Sr5Ru4O15 (P-3c1) by r²SCAN → splitting between the top valence band and the next same-spin band 0.00 eV
monoclinic GaMgAs (C2) by r2SCAN shifted to the HSE06 gap → long-wavelength index of refraction 3.93, ε∞ 15.5, real part of the complex refractive index at 589 nm 4.01, long-wavelength refractive-index anisotropy 0.933, birefringence value (Δn) at λ = 589 nm 2.501, absorption threshold for vertical transitions at α = 1 μm⁻¹ 0.69 eV
tetragonal ScYN2 (P4/mmm) by r²SCAN → CBM effective mass 0.24 m₀
Sc3Hf4TaN8 (R-3m) by r²SCAN → ωp 6.04 eV, rms Fermi velocity ⟨v_F²⟩^(1/2) 8.11 ×10⁵ m/s, product of electrical resistivity ρ and carrier mean free path λ 11.4 ×10⁻¹⁶ Ω m², ħω_p,min 5.80 eV, max. plasma freq. 6.50 eV, ρ0λ along the best axis 10.0 ×10⁻¹⁶ Ω m²